compound & symmetry & system & experiment & theory & remark & result \\
\hline
Ca$_{4}$(CN$_{2}$)N$_{2}$ & #62 & Mg on the Ca site, growth environment most conducive to this defect, lattice site 4c (0.11, 0.25, 0.17) & - & r2SCAN with HSE06 band edges & - & E$_{f}$(q = 0, E$_{F}$ = E$_{VBM}$) 0.10 eV \\
PtSeS & #12 & - & - & r2SCAN+rVV10 & - & theoretical minimum direct band gap with spin-orbit coupling 1.09 eV \\
Sc$_{6}$TeO$_{12}$ & #148 & Te monovacancy & - & r2SCAN with HSE06 band edges & further charges may be stable & ZPL of the conduction-band-to-defect transition (initial charge state -5) 2.51 eV; relaxation energy for electron capture in charge state -5 1.17 eV; average phonon energy ⟨ħω⟩ for electron trapping at a defect of charge -5 57 meV; lower limit on the Huang–Rhys factor for electron capture by a center of charge -5 20.5; classical activation energy for non-radiative electron capture by a centre of charge -5 0.38 eV; PL peak position for radiative electron capture by the -5 charge state 1.34 eV \\
(0001)-oriented Ca$_{2}$LaAg$_{2}$Al$_{7}$ surface & #166 & outermost layer half a plane of Al, subsurface Ca & - & DFT (r2SCAN) & - & mean of the two principal surface stresses (tension positive) 1.4 N/m \\
(130)-oriented SiO$_{2}$ surface & #12 & outermost layer O, subsurface Si & - & DFT (r2SCAN) & - & outward displacement of the outermost O atoms relative to the slab centre -1.14 Å \\
gamma-Nb4N3 & I4/mmm & (101) surface, ending in Nb over NbN and, on the other side, ending in NbN over NbN and NbN & - & DFT (r2SCAN) & - & mean specific surface energy 2.62 J/m^2; isotropic part of the mean tensile surface stress 1.6 N/m \\
Ba$_{0.114}$Sr$_{0.886}$O$_{2}$ & #139 & random-alloy phase & - & DFT (r2SCAN) & The cell didn't keep the structure that is given, since the atoms of one kind of site moved 0.15 Å together, so its values are those of a distorted form & E$_{form}$ -2.09 eV per atom \\
t-ZrO$_{2}$ & - & Tb on the Zr site, in the growth environment that most promotes this defect & - & r2SCAN with HSE06 band edges & - & formation energy (E$_{F}$ = E$_{g}$/2) -0.07 eV \\
cotunnite (PbCl2) & Pnma & (001) surface, ending in Cl over Pb, from the bulk band edges & - & hybrid DFT (HSE06) & - & CBM depth below vacuum 2.54 eV \\
WC-type MoN & P-6m2 & (10-11) surface, ending in Mo over N & MoN (phase not stated): work function = 5.33 eV (capacitor top electrode material) & DFT (r2SCAN) & - & workfunction 3.78 eV \\
wurtzite AlN & P63mc & Ge on Al's site next to Si on Al's site & - & hybrid DFT (HSE06) & shallow levels aren't counted & most positive stable net charge 2 e; lowest stable charge state -2 e \\
ZnV2O6 & Pbcn & Al on Zn's site & - & r2SCAN with HSE06 band edges & further charges may be stable & number of unpaired spins in charge state +1 0.00; number of unpaired spins in charge state 0 1 \\
MgPtAu2O4 & P2/m & - & - & DFT (r2SCAN) & - & shortest Pt–O bond length 2.03 Å; shortest Au–O bond length 2.05 Å; shortest Mg–O bond length 2.07 Å \\
Sr2GaSiP & P21/m & P on Si's site, in the growth that favours it most & - & r2SCAN+rVV10 with HSE06 band edges & further charges may be stable & formation energy (E$_{F}$ = E$_{g}$/2) 0.41 eV \\
(0001)-oriented PtSe$_{2}$ surface & #166 & outermost layer Se, subsurface Pt, Se and Se, from the bulk band edges & - & r2SCAN+rVV10 & - & ionization potential 5.07 eV \\
Ba$_{2}$MgBi$_{2}$ & #36 & C on the Bi site, 4a position (0, 0.17, 0.73), optimal growth conditions for forming this defect & - & r2SCAN+rVV10 with HSE06 band edges & - & formation energy (E$_{F}$ = E$_{g}$/2) 2.98 eV \\
(100)-oriented Ba$_{4}$CaMg surface & #123 & outermost layer half a plane of Ba$_{2}$Mg, subsurface Ba$_{2}$Ca & - & DFT (r2SCAN) & - & specific surface energy 0.45 J/m^2 \\
Sr2Zn2O2SeS & P3m1 & La on Sr's site, site 1a at 0 0 0, in the growth that favours it most & - & r2SCAN with HSE06 band edges & - & formation energy (E$_{F}$ = E$_{g}$/2) -0.28 eV \\
HgGa$_{4}$P$_{4}$Se & #160 & Hg monovacancy, in the growth environment that most promotes this defect & - & r2SCAN with HSE06 band edges & further charges may be stable & formation energy (E$_{F}$ = E$_{g}$/2) 0.35 eV \\
ordered Cd$_{0.5}$Zn$_{0.5}$Se & #31 & N on the Se site, site 2a: 0 0.44 0.13 & - & r2SCAN+rVV10 with HSE06 band edges & - & (0/-) acceptor level above the valence band 0.07 eV; (0/-) acceptor level below the conduction band 1.78 eV \\
(101)-oriented LaRh$_{2}$Si$_{2}$ surface & #139 & outermost layer Si, subsurface Rh & - & DFT (r2SCAN) & - & workfunction 4.68 eV \\
LaSeF & #194 & Mg on the La site & - & r2SCAN with HSE06 band edges & further charges may be stable & number of unpaired spins in charge state 0 1; number of unpaired spins in charge state -1 0.00 \\
Y$_{0.5}$Gd$_{0.5}$VO$_{3}$ & #62 & random-alloy phase & - & r2SCAN+U & - & V/N 11.4 A^3/atom \\
scheelite SrWO$_{4}$ & #88 & H in an interstitial position & - & hybrid DFT (HSE06) & - & (+/0) donor level above the valence band 4.23 eV; (+/0) donor level below the conduction band 1.82 eV; (0/-) acceptor level above the valence band 4.38 eV; (0/-) acceptor level below the conduction band 1.67 eV \\